Computed values

| Formula | Space group | Case | Method | Result |
|---|---|---|---|---|
| NaIrSSe | #160 | - | PBEsol | mean electron mass 0.25 electron masses |
| AgScI4 | #82 | at 3 GPa | PBEsol | volume 33.0 Å³ per atom |
| MgPb3Ga4O10 | #1 | - | GW (G₀W₀@r2SCAN) | calculated band gap 4.30 eV |
| NbRh5 | #65 | +2.4% biaxial strain in the (001) plane | PET-OMAD-S (machine-learned potential) | volume 14.4 Å³ per atom |
| Ba2SrHf3O9 | #164 | - | OFR2 | energy of formation -3.52 eV per atom |
| BaSrPdGa | #160 | at 2 GPa | r2SCAN | density of states within about 0.2 eV of the Fermi level 1.033 states/eV per atom; mean Fermi velocity 3.096 10⁵ m/s |
| ScGaAl2N4 | #65 | at 8 GPa | HSEsol | calculated band gap 3.37 eV |
| AgCuAl2Se4 | #121 | - | HISS | mean electron mass 0.18 electron masses |